First-principles data

ZrVS4 [P2/m]
functional: BEEF-vdW
remark: doubtful: it relaxed to a cell whose proportions differ from the given one's by over 8%
calculated VBM–CBM gap: 0.00 eV

tetragonal Ba4 O1 Sb2 [I4mm, tetragonal], at the lattice parameters of Sr4Sb2O
functional: DFT-LDA
remark: doubtful: the gap is so narrow that the bands may be crossed or inverted
calculated VBM–CBM gap: 0.06 eV

tetragonal Al2 In1 N1 P2 [I-4m2, tetragonal], under uniaxial strain of -4.5% in the [001] direction, other dimensions fixed
functional: HSE
calculated VBM–CBM gap: 1.41 eV

Rh7Al [Fm-3m]
functional: r²SCAN
calculated VBM–CBM gap: 0.00 eV

In2NAs [R3m], on the lattice of In2NP
functional: HSE
calculated VBM–CBM gap: 0.00 eV

orthorhombic Cu2 Mg3 Ni1 Y6 [Cmmm, orthorhombic], biaxially strained by -1% in the (010) plane
functional: vdW-DF3-opt2
calculated VBM–CBM gap: 0.00 eV

cubic F3 Fr1 Sr1 [Pm-3m, cubic]
functional: r²SCAN
calculated VBM–CBM gap: 6.85 eV

AlBN2 [P3m1], -0.5% biaxial strain in the (0001) plane
functional: r²SCAN
calculated VBM–CBM gap: 4.81 eV

Ti2InC [P63/mmc], -2.25% uniaxial strain along [0001], other dimensions held
functional: r2SCAN+SOC
calculated VBM–CBM gap: 0.00 eV
measured: unstrained Ti2InC (P63/mmc): band gap = 0 eV (a metal, no gap)

orthorhombic-II ZrO2
functional: r²SCAN
calculated VBM–CBM gap: 3.45 eV
measured: ZrO2 (phase not stated): band gap = 5.8 eV

YRu2Si2 [Fmmm]
functional: HISS
calculated VBM–CBM gap: 0.00 eV

cubic Au1 Pd1 Sc1 Sn1 [F-43m, cubic]
functional: WC
calculated VBM–CBM gap: 0.00 eV